First-principles data

Calculations on Ti2In2N (space group #166) with HSE06 hybrid DFT yield a volume of 16.3 Å3/atom.
With r²SCAN+rVV10, we obtain for Zn2SnSiO6 (space group R3) (+1.2% biaxial strain in the (11-20) plane) a volume of 9.9 Å3/atom.
With r2SCAN meta-GGA, we obtain for PdMn7 (space group #225) (-3% (001) biaxial strain) (remark: doubtful: the cells may be in different spin or electronic states, so their differences needn't come from the stated change) a magnetic moment per atom of 3.44 Bohr magnetons per atom.
With HSE06+D3(BJ), we obtain for Al4TeSe3At4 (space group #1) a volume of 31.9 Å3/atom.
Calculations on Na3AuO (space group Pm-3m) with WC yield a second-order elastic constant C44 of 23.95 GPa, a VRH Poisson's ratio of 0.245, an isotropic aggregate V_P of 3.959 km/s, a S-wave velocity of the polycrystalline material of 2.301 km/s and a θ_D^el of 286.2 K.
Calculations on GeSi3C6 (space group Cm) (at 10 GPa) with WC yield an electronic density of states near the Fermi level (within about 0.2 eV) of 0.145 states/eV per atom.
Calculations on AgZn2GaSe4 (space group #121) (under uniaxial strain of +2.4% in the [110] direction, other dimensions fixed) with optB86b-vdW+U yield a computed bandgap energy of 0.74 eV.
Calculations on Mg3ZnO4 (space group Cmmm) with r2SCAN meta-GGA yield a lattice constant a of 5.959 Å, a unit cell dimension b of 8.430 Å, a c lattice constant of 2.985 Å, a mass density of 4.481 g/cc, an average distance from each atom to its closest neighbor of 2.096 Å and a shortest Mg–X distance (X in the first shell) of 2.083 Å.
Calculations on SrAu2Zn (space group #166) with SevenNet-l3i5 (machine-learned potential) yield a second-order elastic constant C44 of 14.04 GPa, a VRH Poisson's ratio of 0.361, an isotropic aggregate V_P of 2.760 km/s, a S-wave velocity of the polycrystalline material of 1.286 km/s and a θ_D^el of 149.3 K.
With r2SCAN meta-GGA, we obtain for V3W5 (space group #123) a room-temperature resistivity of 5.1 μΩ-cm.
With DFT (PBEsol), we obtain for Na3H2At (space group #139) (+1% (001) biaxial strain) (remark: without LO-TO splitting) an ω_max(Γ) of 763 cm⁻¹.
Calculations on ZrRuPdGa (space group I-4m2) with DFT-LDA yield a volume of 15.3 Å3/atom.
With AM05+U, we obtain for TlBiSe2 (space group #160) a volume of 29.6 Å3/atom.
With MACE-MPA-0 (machine-learned potential), we obtain for In2GeO (space group #166) an E_form of -0.57 eV/atom.
With HISS, we obtain for Tl4AsBi3 (space group #215) a volume of 37.1 Å3/atom.
Calculations on Ba2SeTe (space group #166) with r2SCAN meta-GGA yield a relative permittivity ε_r (electronic contribution, averaged over directions) of 5.079, a polarization-averaged long-wavelength refractive index of 2.254 and an optical birefringence (extraordinary minus ordinary) of -0.004.